According to SevenNet-0 (machine-learned potential), Cu3MgCd2P4 [P-42m] has a bulk elastic modulus of 80 GPa.